Calculated properties

crystal & method & remark & result \\
\hline
CH$_{3}$CH$_{2}$CH$_{2}$CH$_{2}$* → CH$_{3}$CH$_{2}$CH$_{2}$CH* + H* on Co(0001) & RPBE//rev-vdW-DF2 & - & activation barrier relative to the adsorbed reactant 0.53 eV \\
COOH(ads) → CO$_{2}$(ads) + H(ads) on Si-terminated RhSi(011) (MnP type, axes b < a < c) & r2SCAN+rVV10//rev-vdW-DF2 & the same calculation in rev-vdW-DF2 missed its lab check & activation barrier relative to the adsorbed reactant 0.83 eV \\
MoCl$_{4}$* → MoCl$_{3}$* + Cl* on Mo(110) & RPBE//rev-vdW-DF2 & the barrier may be too low, as DFT didn't follow the whole path; it probably has a faster way to split & activation barrier relative to the adsorbed reactant 0.16 eV; transition-state level on the energy profile, with the gas-phase reactant as zero -3.43 eV \\
scission of surface-bound CH$_{2}$NH into surface-bound CH$_{2}$ and NH on the Al termination of θ-CuAl$_{2}$(001) & r2SCAN+rVV10//rev-vdW-DF2 & the same calculation in rev-vdW-DF2 missed its lab check & activation barrier relative to the adsorbed reactant 1.59 eV; transition-state level on the energy profile, with the gas-phase reactant as zero -1.26 eV \\